compound  space group  functional  result
CrNi4  I4/m  SevenNet-0 (machine-learned potential)  compression modulus 191 GPa
skutterudite LaOs$_4$Sb$_{12}$  -  PET-OMAD-S (machine-learned potential)  average volume per atom 23.7 Å³/atom